cubic GaSb, Ga antisite on the Sb site paired with a Ga antisite on the Sb site (GaSb–GaSb), energetically preferred configuration in each charge state | HSE06 (remark: the pair may not be bound; an unsure charge correction; not checked against measurements) | pressure coefficient of the transition level's height above the valence band (-2/-3): -10 meV/GPa | pressure coefficient of the transition level's depth below the conduction band (-2/-3): 163 meV/GPa
rhombohedral LaAlO3 [R-3c], Co on Al's site, in its lowest form at each charge | DD-r2SCAN (remark: rough, as the host's stress is far from linear; a doubtful electronic state; not checked against measurements) | pressure coefficient of the transition level's height above the valence band (+1/0): 9 meV/GPa | pressure coefficient of the transition level's depth below the conduction band (+1/0): -17 meV/GPa